hexagonal Y3PtAl3Sn2 [P-62m] | r2SCAN | theoretical density: 6.563 g cm⁻³ | mean NN distance: 2.809 Å | lattice parameter a: 7.261 Å | lattice parameter c: 4.323 Å | Pt-site bond length averaged over the 9 nearest neighbours: 2.759 Å
tetragonal Hf4PtCo [P4/mmm] | r2SCAN | theoretical density: 14.40 g cm⁻³ | mean NN distance: 2.819 Å | lattice parameter a: 3.245 Å | lattice parameter c: 10.60 Å | Co-site bond length averaged over the 8 nearest neighbours: 2.783 Å
trigonal Mg3ZnS3Se [P3m1] | r2SCAN | theoretical density: 2.860 g cm⁻³ | mean NN distance: 2.425 Å | lattice parameter a: 4.011 Å | lattice parameter c: 13.06 Å | Mg-site bond length averaged over the 4 nearest neighbours: 2.474 Å
tetragonal SrSiN2 [I-42d] | r2SCAN | theoretical density: 4.533 g cm⁻³ | mean NN distance: 1.969 Å | lattice parameter a: 5.420 Å | lattice parameter c: 7.167 Å | Si-site bond length averaged over the 4 nearest neighbours: 1.753 Å